With ωB97M-V//r2SCAN+rVV10, we obtain for the reaction O-Ta(NMe2)4* + OH → O-Ta(NMe2)3(OH)* + NMe2 (ligand's substitution by a radical; following O-H* + Ta(NMe2)5 → O-Ta(NMe2)4* + HNMe2; the grafted Ta is bonded to one O of the surface) on α-cristobalite SiO₂(101) with 4.9 single Si-OH groups per nm² (1.63 nm² slab cell) (remark: not checked against measurements) a reaction energy from separated reactants to separated products of -1.63 eV, a reaction energy to the adsorbed product state, referenced to the separated reactants, before desorption of -1.93 eV and an E_des of the gaseous product of 0.30 eV.